Within harmonic transition-state theory on r²SCAN+rVV10//rev-vdW-DF2, the fragmentation of surface-bound Si3H8 into SiH3SiH2 and SiH3 adsorbates on Si-terminated Mo3Si(110) after preadsorption of 14.8 × 10¹⁴ F atoms/cm² (1.35 nm² of surface per periodic cell) (remark: the same calculation in rev-vdW-DF2 missed its lab check on clean surfaces' barriers; the surface itself rearranges; the layer rearranges into a lower form than its reference; it may split as it lands; the layer has a lower arrangement that the search missed; counts from the reactant's rearranged layer; the top may be too high, as its layer is in a higher form than the reactant's; may include a further rebuilding of the surface; the barrier may be too low, as DFT didn't follow the whole path; an earlier saddle may be higher) is found to have a base-10 logarithm of the forward reaction rate constant in s⁻¹ at 200 °C of -21.5, a base-10 logarithm of the forward reaction rate constant in s⁻¹ at 300 °C of -15.9 and a base-10 logarithm of the forward reaction rate constant in s⁻¹ at 400 °C of -12.0. CHCHCHC(ads) → C2H2(ads) + CHC(ads) on C54-TiSi2(131), Si/Ti-terminated, Miller indices referred to axes a < b < c was studied in rev-vdW-DF2, where its C···C distance in the TS, breaking bond equals 2.13 Å, its magnitude of the imaginary frequency at the transition state in the rigid-slab approximation equals 306 cm^-1, its net Bader charge on the adsorbate in the activated complex equals -3.42 e and its change in forward activation energy on including zero-point energy equals -0.12 eV.